[RPA@r2SCAN] BaSr3Rh2H10 in #25: energy of mixing ΔE_mix (reference states: Sr2RhH5 and Ba2RhH5, both in space group I4mm) = 10.25 meV per atom